First-principles data

| Compound | Symmetry | Method | Remark | Result |
|---|---|---|---|---|
| antiperovskite Ca3AuN | - | HSE03+SOC | - | calculated band gap 0.00 eV |
| KLi2P | Fm-3m | optPBE-vdW | - | lowest zone-centre optic mode frequency (negative when imaginary) 158.3 cm⁻¹ |
| Cu3 S1 Se2 Ta1 Te1 | #8 | DFT-PBEsol | - | mean high-frequency relative permittivity 7.927; polarization-averaged long-wavelength refractive index 2.815 |
| Fe2 Si1 | #164 | CHGNet 0.3.0 (machine-learned potential) | without LO-TO splitting | maximum zone-center phonon frequency (no LO-TO splitting) 272 cm⁻¹ |